First-principles data

compound & symmetry & theory & splitting between the spin-up and spin-down valence band maxima [eV] \\
\hline
BaMgO2 & P3121 & a calculation of effective masses (r²SCAN on HSE06's structure, without spin-orbit coupling) & 0.00 \\
GeIBr & R-3m & a calculation of effective masses (r²SCAN on HSE06+D3's structure, without spin-orbit coupling) & 0.00 \\
YTa$_{3}$O$_{9}$ & P2$_{1}$/m, #11 & a calculation of effective masses (r²SCAN on HSE06's structure, without spin-orbit coupling) & 0.00 \\
InAl$_{2}$N$_{3}$ & Cmc2$_{1}$, #36 & a calculation of effective masses (r²SCAN on HSE06's structure, without spin-orbit coupling) & 0.00 \\
KCaBi & P4/nmm, #129 & a calculation of effective masses (r²SCAN on HSE06's structure, without spin-orbit coupling) & 0.00 \\